Simulation summary

Within r²SCAN, YVN2 in R-3m is found to have a density of 6.254 g/cm3, an average nearest-neighbour interatomic distance of 2.184 Å, a lattice parameter a of 3.150 Å, a unit-cell edge length c of 15.56 Å and a mean distance between the vanadium site and the 6 closest atoms of 2.129 Å.